HfO2(001) (monoclinic, clean surface), C atom (bonded to 3 C and Ru) of intact adsorbed Ru(EtCp)2, coverage 0.95 per nm² / HSE06 ΔSCF on r²SCAN+rVV10 geometries (remark: its lab check passed, but had no case like this; the surface is metastable, as it has a lower form; partly dissociated, with a bond stretched by over 18%; a bond of the surface opens) / C 1s BE (vs. E_vac of the adsorbate-free surface, one-point calibration to experiment) 290.76 eV